First-principles data

At the hybrid DFT (HSE06) level, rhombohedral Sb2Se3 (space group #166) shows a theoretical energy gap of 0.38 eV. In experiments on Sb2Se3 (Pnma), the band gap is 1.2 eV (300 K).